{"formula": "GaAs (110) grown on MoO3 (100)", "xc": "r2SCAN+rVV10 with HSE06 band edges", "valence band lineup (GaAs measured from MoO3) [eV]": 2.95, "conduction band lineup (GaAs measured from MoO3) [eV]": 1.05}
{"formula": "Li2O (111) grown on RbPrSe2 (0001)", "xc": "r2SCAN+rVV10 with HSE06 band edges", "remark": "4f levels left out", "valence band lineup (Li2O measured from RbPrSe2) [eV]": -2.61, "conduction band lineup (Li2O measured from RbPrSe2) [eV]": 1.54}